Computed values

clean Ru(0001) surface, Br atom (bonded to 3 Ru of the surface; one of 2 alike) of reacted Br2 (split into 2 × Br (on Ru)), coverage 0.99 per nm²; r²SCAN on r²SCAN+rVV10 geometries (remark: other products may be lower); net Bader charge of the bromine atom in the ground state -0.36 e; Bader charge on core-ionised Br, counting the hole's positive charge 0.04 e; adsorbate Bader electron gain in the core-hole state (overstates charge transfer) 0.63